rev-vdW-DF2 gives Sb2TeSe4 (No. 12) (remark: doubtful: the cell and its end members may not have kept one structure) a ΔE_mix vs. C2/m Sb2Te5 and C2/m Sb2Se5 of -42.61 meV/atom.